Calculated properties

the Σ21 (4-21)[11-2] symmetric tilt grain boundary in rock-salt TaC was studied in RPBE (remark: not checked against measurements), where its γ_GB equals 2.404 J m⁻². Within r2SCAN, the asymmetric 35.4° grain boundary (1 -4 1)/(-11 -4 5) (Σ27) in fcc Ir (remark: not checked against measurements) is found to have a γ_GB of 1.98 J m⁻². the asymmetric 70° boundary between (10 -6 -4 1)- and (8 -6 -2 -9)-terminated grains of hcp Ru was studied in RPBE (remark: not checked against measurements), where its γ_GB equals 2.02 J m⁻². Within r2SCAN, the Σ83 (735)[11-2] symmetric tilt grain boundary in diamond-cubic Ge (remark: not checked against measurements; may depend on the cell's size) is found to have a γ_GB of 0.789 J m⁻² and a volume expansion per unit grain boundary area of 0.10 Å. Within RPBE, Sigma-3 (11 11 -7)/(-1 -1 17)[1-10] asymmetric tilt grain boundary in face-centered cubic Al (remark: the same calculation in r2SCAN missed its lab check; a lower structure may exist) is found to have a γ_GB of 0.343 J m⁻². Within RPBE, the Σ9 (111)/(-1-15)[1-10] asymmetric tilt grain boundary in rock-salt ZrN (remark: not checked against measurements) is found to have a γ_GB of 1.918 J m⁻². the Σ27 (115)[1-10] symmetric tilt grain boundary in CsCl-type IrAl was studied in PBEsol (remark: not checked against measurements), where its γ_GB equals 1.407 J m⁻². the Σ5 (001) twist grain boundary in CsCl-type NiAl was studied in r2SCAN (remark: not checked against measurements), where its γ_GB equals 1.198 J m⁻² and its areal excess volume equals 0.28 Å.